tetragonal LaCo2SiP (space group I4mm) was studied in r2SCAN, where its net magnetic moment equals 0.32 μB/atom. Within HISS, the (100) surface of PtNi6Zn2 (space group C2/m) (11.3 Å film) is found to have a net magnetic moment of 0.61 μB/atom.